{"compound": "clean molybdenum (110) surface", "system": "reaction InCp → C5H4In* + H* (by C-H scission; InCp = (cyclopentadienyl)indium) at a full inhibitor layer of butanethiol (bound by BuSH → C4H9S* + ½ H2; 5.9 per nm²), less one molecule per cell,, cell footprint 1.54 nm², gas pressure set to 10 Pa", "method": "transition-state theory on r²SCAN+rVV10", "remark": "not checked against measurements; from a constrained structure, not a true saddle; the top may be a constrained point on the way into the layer; with estimated vibrations", "Arrhenius activation energy for reaction from the adsorbed state (250 °C) [eV]": 0.58, "log10 of the prefactor of the reaction from the adsorbed state in s⁻¹ at 250 °C": 12.1, "log10 k_fwd (k_fwd in s⁻¹, adsorbed reactant) at 250 °C": 6.5, "log10 of the back-reaction rate constant in s⁻¹ at 250 °C": -1.3, "log10 of the fraction of impinging molecules that react at 250 °C": -7.6}
{"compound": "a-HfO2 with 6.7 F/nm²", "system": "reaction F* + Hf(MeCp)2Me(OMe) → OMe* + Hf(MeCp)2MeF (Hf(MeCp)2Me(OMe) = methoxo(methyl)bis(methylcyclopentadienyl)hafnium), cell footprint 1.19 nm², gas pressure set to 10 Pa", "method": "transition-state theory on optB88-vdW//r²SCAN+rVV10", "remark": "r2SCAN+rVV10 missed its lab check on sticking probabilities; one patch of a glass that a learned potential made; the saddle may be that of another motion; the slab has a lower form", "Arrhenius activation energy for reaction from the adsorbed state (250 °C) [eV]": 0.86, "log10 k_fwd (k_fwd in s⁻¹, adsorbed reactant) at 250 °C": 4.0, "log10 of the back-reaction rate constant in s⁻¹ at 250 °C": 8.0, "log10 of the fraction of impinging molecules that react at 250 °C": 0.0}
{"compound": "non-crystalline SiO2 with 4.1 surface OH groups per square nanometer", "system": "reaction Co(CO)3(NO) → Co(CO)2(NO)* + CO at a full inhibitor layer of (dimethylamino)trimethylsilane (bound by SiMe3(NMe2) + H* → SiC3H9* + C2H7N; 2.8 per nm²), less one molecule per cell,, cell footprint 1.45 nm², gas pressure set to 10 Pa", "method": "transition-state theory on rev-vdW-DF2//r²SCAN+rVV10", "remark": "not checked against measurements; from a constrained structure, not a true saddle; one patch of a glass that a learned potential made; the slab has a lower form; with estimated vibrations", "Arrhenius activation energy for reaction from the adsorbed state (250 °C) [eV]": 1.53, "log10 k_fwd (k_fwd in s⁻¹, adsorbed reactant) at 250 °C": -1.2, "log10 of the back-reaction rate constant in s⁻¹ at 250 °C": 10.0, "log10 of the fraction of impinging molecules that react at 250 °C": -14.7}
{"compound": "clean tungsten (110) surface", "system": "reaction [C8H17O3P]H* + Hf(NMe2)4 → [C8H17O3P]Hf(NMe2)3* + HNMe2 (Hf(NMe2)4 = tetrakis(dimethylamido)hafnium) at a full inhibitor layer of octylphosphonic acid (bound by OctPO3H2 → PC8H18O3* + ½ H2; 5.4 per nm²), less one molecule per cell,, cell footprint 1.48 nm², gas pressure set to 10 Pa", "method": "transition-state theory on rev-vdW-DF2//r²SCAN+rVV10", "remark": "not checked against measurements; from a constrained structure, not a true saddle; the reference layer relaxed to a lower form; with estimated vibrations", "Arrhenius activation energy for reaction from the adsorbed state (250 °C) [eV]": 5.97, "log10 k_fwd (k_fwd in s⁻¹, adsorbed reactant) at 250 °C": -49.0, "log10 of the fraction of impinging molecules that react at 250 °C": -64.6}
{"compound": "clean platinum (111) surface", "system": "reaction Ru(acac)3 → Ru(acac)2* + acac* (Ru(acac)3 = tris(acetylacetonato)ruthenium), cell footprint 1.67 nm², gas pressure set to 10 Pa", "method": "transition-state theory on optB88-vdW//r²SCAN+rVV10", "remark": "r2SCAN+rVV10 missed its lab check on sticking probabilities; a higher saddle may lie on the way; its electronic state is in doubt; the adsorbed molecule has a nearly broken bond; the saddle may be that of another motion", "Arrhenius activation energy for reaction from the adsorbed state (250 °C) [eV]": 0.91, "log10 k_fwd (k_fwd in s⁻¹, adsorbed reactant) at 250 °C": 3.4, "log10(forward TOF / s⁻¹) at 250 °C, without the back reaction": 3.3}
{"compound": "bare Cu(111)", "system": "reaction Ru(EtCp)(dmpd) → C14H19Ru* + H* (by C-H scission; Ru(EtCp)(dmpd) = (2,4-dimethylpentadienyl)(ethylcyclopentadienyl)ruthenium) at a full inhibitor layer of acetylacetone (enol) (bound by Hacac → C5H7O2* + ½ H2; 2.7 per nm²), 1.48 nm² cell, gas at 10 Pa", "method": "transition-state theory on r²SCAN+rVV10", "remark": "not checked against measurements; an unconfirmed saddle; the inhibitors move aside, over an unknown barrier; with estimated vibrations", "Arrhenius activation energy for reaction from the adsorbed state (250 °C) [eV]": 2.00, "log10 of the prefactor of the reaction from the adsorbed state in s⁻¹ at 250 °C": 14.1, "log10 k_fwd (k_fwd in s⁻¹, adsorbed reactant) at 250 °C": -5.2, "log10 of the back-reaction rate constant in s⁻¹ at 250 °C": 5.3, "log10 of the fraction of impinging molecules that react at 250 °C": -18.2}
{"compound": "amorphous WO3 with 4.1 OH per nm² (a model of tungsten's native oxide)", "system": "reaction O-H* + MoO2Cl2 → O-MoO2Cl* + HCl at a full inhibitor layer of trimethoxy(propyl)silane (bound by Si(nPr)(OMe)3 + H* → SiC5H13O2* + CH4O; 2.0 per nm²), less one molecule per cell,, 1.46 nm² cell, gas at 10 Pa", "method": "transition-state theory on HSE06-D3(BJ)//r²SCAN+rVV10", "remark": "not checked against measurements; from a constrained structure, not a true saddle; one patch of a glass that a learned potential made; with estimated vibrations", "Arrhenius activation energy for reaction from the adsorbed state (400 °C) [eV]": 0.38, "log10 k_fwd (k_fwd in s⁻¹, adsorbed reactant) at 400 °C": 10.4, "log10 of the back-reaction rate constant in s⁻¹ at 400 °C": 11.9, "log10 of the fraction of impinging molecules that react at 400 °C": -1.2}
{"compound": "clean ruthenium (0001) surface", "system": "reaction HfCl4 → HfCl4* (between the inhibitors) at a full inhibitor layer of (dimethylamino)dimethyl(octyl)silane (bound by SiMe2(nOct)(NMe2) → SiC12H28N* + ½ H2; 1.9 per nm²), cell footprint 1.57 nm², gas pressure set to 10 Pa", "method": "transition-state theory on r²SCAN+rVV10", "remark": "not checked against measurements; from a constrained structure, not a true saddle; the inhibitors move aside, over an unknown barrier; the top may be a constrained point on the way into the layer; with estimated vibrations", "Arrhenius activation energy for reaction from the adsorbed state (250 °C) [eV]": 0.10, "log10 of the prefactor of the reaction from the adsorbed state in s⁻¹ at 250 °C": 12.1, "log10 k_fwd (k_fwd in s⁻¹, adsorbed reactant) at 250 °C": 11.1, "log10 of the back-reaction rate constant in s⁻¹ at 250 °C": -6.6, "log10 of the fraction of impinging molecules that react at 250 °C": -0.9}
{"compound": "w-CoO(0001) with a bridging OH density of 5.7 × 10¹⁴ cm⁻² (Co native oxide model)", "system": "reaction O-H* + HfCl4 → O-HfCl3* + HCl at a full inhibitor layer of butylphosphonic acid (bound by BuPO3H2 → PC4H10O3* + H*; 2.8 per nm²), less one molecule per cell,, cell footprint 1.40 nm², gas pressure set to 10 Pa", "method": "transition-state theory on HSE06-D3(BJ)//r²SCAN+rVV10", "remark": "not checked against measurements; from a constrained structure, not a true saddle; with estimated vibrations", "Arrhenius activation energy for reaction from the adsorbed state (250 °C) [eV]": 1.84, "log10 k_fwd (k_fwd in s⁻¹, adsorbed reactant) at 250 °C": -4.6, "log10 of the fraction of impinging molecules that react at 250 °C": 0.0}
{"compound": "clean TiN (100) facet", "system": "reaction MoCl5 → MoCl4* + Cl* at a full inhibitor layer of octylphosphonic acid (bound by OctPO3H2 → PC8H18O3* + ½ H2; 5.0 per nm²), less one molecule per cell,, cell footprint 1.78 nm², gas pressure set to 10 Pa", "method": "transition-state theory on rev-vdW-DF2//r²SCAN+rVV10", "remark": "not checked against measurements; an unconfirmed saddle; each molecule is taken to wait as the bound ion; the adsorbed precursor is ionized, so this holds only at about one per cell; with estimated vibrations", "Arrhenius activation energy for reaction from the adsorbed state (400 °C) [eV]": 0.70, "log10 k_fwd (k_fwd in s⁻¹, adsorbed reactant) at 400 °C": 5.6, "log10(forward TOF / s⁻¹) at 400 °C, without the back reaction": 1.1}
{"compound": "dimerized (100) face of Si0.5Ge0.5 (2×1 reconstruction, every dimer atom singly H-terminated)", "system": "reaction Ge-H* + HfCp(NMe2)3 → Ge-Hf(C5H5)(NMe2)2* + HNMe2 (HfCp(NMe2)3 = (cyclopentadienyl)tris(dimethylamido)hafnium), cell footprint 1.22 nm², gas pressure set to 10 Pa", "method": "transition-state theory on ωB97M-V//r²SCAN+rVV10", "remark": "r2SCAN+rVV10 missed its lab check on sticking probabilities; one random arrangement of the alloy", "Arrhenius activation energy for reaction from the adsorbed state (250 °C) [eV]": 0.48, "log10 k_fwd (k_fwd in s⁻¹, adsorbed reactant) at 250 °C": 7.9, "log10 of the back-reaction rate constant in s⁻¹ at 250 °C": 8.0, "log10 of the fraction of impinging molecules that react at 250 °C": -4.2}
{"compound": "bare cubic TaN(100), distorted", "system": "reaction MoCl5 → MoCl4* + Cl* at a full inhibitor layer of bis(dimethylamino)dimethylsilane (bound by SiMe2(NMe2)2 → SiC4H12N* + C2H6N*; 1.3 per nm²), 1.54 nm² cell, gas at 10 Pa", "method": "transition-state theory on r²SCAN+rVV10", "remark": "not checked against measurements; its electronic state is in doubt; the ideal slab's distortion is peculiar to this cell; with estimated vibrations", "Arrhenius activation energy for reaction from the adsorbed state (400 °C) [eV]": 1.34, "log10 of the prefactor of the reaction from the adsorbed state in s⁻¹ at 400 °C": 13.2, "log10 k_fwd (k_fwd in s⁻¹, adsorbed reactant) at 400 °C": 3.1, "log10 of the back-reaction rate constant in s⁻¹ at 400 °C": 7.0, "log10(forward TOF / s⁻¹) at 400 °C, without the back reaction": 3.1}
{"compound": "AlN(0001), with NH2 on three in four of the top Al atoms and NH3 on the rest, carrying the product of N-H* + MoCp2H2 → N-MoH2(C5H5)* + CpH", "system": "reaction MoH2(C5H5)* + H2 → MoH3* + CpH, 1.00 nm² cell, gas at 10 Pa", "method": "transition-state theory on rev-vdW-DF2//r²SCAN+rVV10", "remark": "not checked against measurements; a higher saddle may lie on the way; a spin crossing wasn't calculated; the polar slab has an unscreened field; the precursor's own reaction is doubtful", "Arrhenius activation energy for reaction from the adsorbed state (250 °C) [eV]": 1.22, "log10 k_fwd (k_fwd in s⁻¹, adsorbed reactant) at 250 °C": -1.9, "log10 of the back-reaction rate constant in s⁻¹ at 250 °C": 2.0, "log10(forward TOF / s⁻¹) at 250 °C, without the back reaction": -9.7}
{"compound": "surface product of Mo(NMe2)4 + O-H* → O-Mo(NMe2)3* + NHMe2 on a-TiO2 with 4.1 OH sites per square nanometer", "system": "reaction Mo(NMe2)3* + H2 → MoH(NMe2)2* + HNMe2, cell footprint 1.46 nm², gas pressure set to 10 Pa", "method": "transition-state theory on HSE06-D3(BJ)//r²SCAN+rVV10", "remark": "not checked against measurements; a lower path may exist; one patch of a glass that a learned potential made; the precursor's own reaction is doubtful", "Arrhenius activation energy for reaction from the adsorbed state (250 °C) [eV]": 0.69, "log10 k_fwd (k_fwd in s⁻¹, adsorbed reactant) at 250 °C": 3.0, "log10 of the back-reaction rate constant in s⁻¹ at 250 °C": 6.2, "log10(forward TOF / s⁻¹) at 250 °C, without the back reaction": -4.4}
{"compound": "Si(100)-(2×1) surface with one OH and one H per dimer and all OH groups aligned on one side of the row", "system": "reaction O-H* + Hf(MeCp)2Me(OMe) → O-Hf(MeCp)2Me* + MeOH (Hf(MeCp)2Me(OMe) = methoxo(methyl)bis(methylcyclopentadienyl)hafnium), cell footprint 1.18 nm², gas pressure set to 10 Pa", "method": "transition-state theory on rev-vdW-DF2//r²SCAN+rVV10", "remark": "this method missed its lab check on sticking probabilities", "Arrhenius activation energy for reaction from the adsorbed state (250 °C) [eV]": 0.41, "log10 k_fwd (k_fwd in s⁻¹, adsorbed reactant) at 250 °C": 7.6, "log10 of the back-reaction rate constant in s⁻¹ at 250 °C": 6.8, "log10 of the fraction of impinging molecules that react at 250 °C": -4.3}
{"compound": "amorphous Al2O3 with 7.2 OH per nm², carrying the product of O-H* + Ru(EtCp)(dmpd) → O-Ru(EtCp)* + Hdmpd", "system": "reaction Ru(EtCp)* + H2 → RuH(EtCp)* + H* (with that H on an atom that held the fragment), 1.11 nm² cell, gas at 10 Pa", "method": "transition-state theory on r²SCAN+rVV10", "remark": "not checked against measurements; a bond of the adsorbed molecule is much longer than in the gas; one patch of a glass that a learned potential made; the slab has a lower form", "Arrhenius activation energy for reaction from the adsorbed state (250 °C) [eV]": 0.79, "log10 of the prefactor of the reaction from the adsorbed state in s⁻¹ at 250 °C": 13.1, "log10 k_fwd (k_fwd in s⁻¹, adsorbed reactant) at 250 °C": 5.5, "log10(forward TOF / s⁻¹) at 250 °C, without the back reaction": -3.9}
{"compound": "hydroxylated monoclinic ZrO2(-111), with 4.5 bridging OH per nm², carrying the product of O-H* + Ru(cymene)(chd) → O-Ru(cymene)(chd·H)*", "system": "reaction Ru(cymene)(chd·H)* + H2 → RuH(cymene)(chd·H)* + H* (with that H on an atom that held the fragment), 1.33 nm² cell, gas at 10 Pa", "method": "transition-state theory on ωB97M-V//r²SCAN+rVV10", "remark": "not checked against measurements; a lower path may exist; with estimated vibrations", "Arrhenius activation energy for reaction from the adsorbed state (250 °C) [eV]": 0.96, "log10 k_fwd (k_fwd in s⁻¹, adsorbed reactant) at 250 °C": 3.4, "log10 of the back-reaction rate constant in s⁻¹ at 250 °C": 4.6, "log10(forward TOF / s⁻¹) at 250 °C, without the back reaction": -5.0}